According to r2SCAN molecular dynamics, the recoil ejection of MoF from the surface of initially clean Mo(110) with 1.2 F atoms added per nm² (whole MoF group kicked away from the surface along its normal, ligands shared with neighbours included, 10 Mo-Mo and 2 F-Mo surface bonds, Mo 1.48 Å below the topmost atom, 0.84 nm² slab cell at 0 K, single trajectory, 9.008 eV recoil) has a kinetic energy of MoF along the surface normal at t = 14.63 fs of 7.71 eV, a kinetic energy of MoF along the surface normal at t = 29.58 fs of 6.05 eV, a kinetic energy of MoF along the surface normal at t = 45.95 fs of 4.81 eV, a kinetic energy of MoF along the surface normal at t = 62.73 fs of 3.85 eV, a kinetic energy of MoF along the surface normal at t = 84.95 fs of 2.72 eV and a kinetic energy of MoF along the surface normal at t = 111.1 fs of 1.79 eV.